Simulation summary

We ran r2SCAN on HSE06 geometries on Rh on Zn's site in wurtzite ZnO in P63mc (charge +1, spin 1, about C3v symmetry, nucleus: O with 3 Zn at 1.98 Å and 1 Rh at 2.08 Å, 2.08 Å from the atom with the most spin) and found that its e²qQ/h for ¹⁷O is -2.50 MHz and its N↑ − N↓ in the atom's Voronoi cell is -0.027 electrons.
When the C_O-C_O associate in monoclinic Ga2O3 (charge +1, spin 1/2, on the O site with 3 Ga at a mean 1.91 Å and the O site with 3 Ga at a mean 1.91 Å, about Ci symmetry, nucleus: O with 3 Ga at 1.83 to 1.95 Å, 2.72 Å from the atom with the most spin, mean of 2 alike) is calculated with r2SCAN on HSE06 geometries, the e²qQ/h for ¹⁷O is 5.01 MHz and the N↑ − N↓ in the atom's Voronoi cell is 0.020 electrons.
We ran r2SCAN on HSE06 geometries on the N_O-Na_i associate in α-quartz SiO2 (charge -1, spin 1/2, about C1 symmetry, nucleus: O with 2 Si at 1.59 to 1.76 Å and 1 Na at 2.27 Å, 1.76 Å from the atom with the most spin) (remark: this charge is never the stable one) and found that its e²qQ/h for ¹⁷O is -4.60 MHz and its N↑ − N↓ in the atom's Voronoi cell is 0.118 electrons.
When the Al_Hf-Nb_Hf associate in m-HfO2 (charge -1, spin 1/2, about C1 symmetry, nucleus: O with 1 Al at 2.10 Å, 2 Hf at 2.15 to 2.35 Å and 1 Nb at 2.24 Å, 2.24 Å from the atom with the most spin) is calculated with r2SCAN on HSE06 geometries (remark: the sign means little, as η is near 1), the e²qQ/h for ¹⁷O is 1.49 MHz.
We ran r2SCAN on HSE06 geometries on the Y_Zr-Vac_O associate in ordered Hf0.5Zr0.5O2 in #7 (polar orthorhombic phase, Hf and Zr in alternate (001) planes, charge 0, spin 1/2, on the O site with 1 Hf and 2 Zr at a mean 2.11 Å, about C1 symmetry, nucleus: O with 2 Zr at 2.06 to 2.28 Å and 2 Hf at 2.13 to 2.25 Å, 5.48 Å from the atom with the most spin) and found that its e²qQ/h for ¹⁷O is -1.13 MHz and its N↑ − N↓ in the atom's Voronoi cell is 0.011 electrons.
We ran r2SCAN on HSE06 geometries on N on O's site next to Si on Zr's site in monoclinic ZrO2 in P21/c (charge 0, spin 1/2, on the O site with 4 Zr at a mean 2.21 Å, about C1 symmetry, nucleus: O with 3 Zr at 2.04 to 2.12 Å, 2.64 Å from the atom with the most spin) (remark: this charge is never the stable one) and found that its e²qQ/h for ¹⁷O is -1.23 MHz and its N↑ − N↓ in the atom's Voronoi cell is 0.011 electrons.
When the F_O-N_O associate in cubic Y2O3 in #206 (charge +1, spin 1/2, about C1 symmetry, nucleus: O with 4 Y at 2.26 to 2.35 Å, 3.02 Å from the atom with the most spin) is calculated with r2SCAN on HSE06 geometries, the e²qQ/h for ¹⁷O is 0.81 MHz and the N↑ − N↓ in the atom's Voronoi cell is 0.038 electrons.
When the point defect Sb_La in A-La2O3 (charge -1, spin 1/2, about Cs symmetry, nucleus: O with 1 Sb at 2.04 Å and 3 La at 2.44 to 2.46 Å, 2.04 Å from the atom with the most spin) is calculated with r2SCAN on HSE06 geometries (remark: this charge is never the stable one), the e²qQ/h for ¹⁷O is -4.17 MHz and the N↑ − N↓ in the atom's Voronoi cell is 0.053 electrons.
We ran r2SCAN on HSE06 geometries on the point defect Fe_Ge in rutile GeO2 (charge +1, spin 3/2, about D2h symmetry, nucleus: O with 3 Ge at 1.87 to 1.94 Å, 4.3 Å from the atom with the most spin, mean of 2 alike) and found that its e²qQ/h for ¹⁷O is 8.20 MHz and its N↑ − N↓ in the atom's Voronoi cell is -0.009 electrons.
We ran r2SCAN on HSE06 geometries on the point defect Mn_Al in sapphire (Al2O3) (charge 0, spin 2, about C1 symmetry, nucleus: O with 3 Al at 1.88 to 2.01 Å and 1 Mn at 1.95 Å, 1.95 Å from the atom with the most spin) and found that its e²qQ/h for ¹⁷O is 2.73 MHz and its N↑ − N↓ in the atom's Voronoi cell is -0.010 electrons.
We ran PBEsol on HSE06 geometries on Ti on Mg's site next to a vacancy of O in MgO in Fm-3m (charge +1, spin 1/2, about C2v symmetry, nucleus: O with 5 Mg at 2.11 to 2.12 Å and 1 Ti at 2.13 Å, 2.13 Å from the atom with the most spin) (remark: the sign means little, as η is near 1) and found that its e²qQ/h for ¹⁷O is 0.77 MHz.
When the B_Si-C_N associate in sinoite (Si2N2O) (charge -1, spin 1/2, about C1 symmetry, nucleus: O with 1 B at 1.49 Å and 1 Si at 1.59 Å, 2.56 Å from the atom with the most spin) is calculated with r2SCAN on HSE06 geometries, the e²qQ/h for ¹⁷O is -6.13 MHz and the N↑ − N↓ in the atom's Voronoi cell is 0.031 electrons.
When the F_O-H_i associate in ZrSiO4 in #141 (charge +1, spin 1/2, about C1 symmetry, nucleus: O with 1 Si at 1.61 Å and 2 Zr at 2.20 to 2.23 Å, 2.2 Å from the atom with the most spin) is calculated with PBEsol on HSE06 geometries (remark: this charge is never the stable one; the sign means little, as η is near 1), the e²qQ/h for ¹⁷O is 2.50 MHz.
When the F_O-La_Hf associate in HfSiO4 in #141 (charge -1, spin 1/2, about Cs symmetry, nucleus: O with 1 Si at 1.64 Å and 2 Hf at 2.08 to 2.18 Å, 1.64 Å from the atom with the most spin) is calculated with r2SCAN on HSE06 geometries (remark: this charge is never the stable one), the e²qQ/h for ¹⁷O is -2.45 MHz and the N↑ − N↓ in the atom's Voronoi cell is 0.071 electrons.
We ran r2SCAN on HSE06 geometries on Cr on Ti's site in tetragonal SrTiO3 in I4/mcm (charge +1, spin 1/2, about C1 symmetry, nucleus: O with 1 Cr at 1.76 Å, 1 Ti at 2.26 Å and 3 Sr at 2.60 to 2.80 Å, 1.76 Å from the atom with the most spin) (remark: some of the distortion may be the host's own) and found that its e²qQ/h for ¹⁷O is -2.55 MHz and its N↑ − N↓ in the atom's Voronoi cell is -0.074 electrons.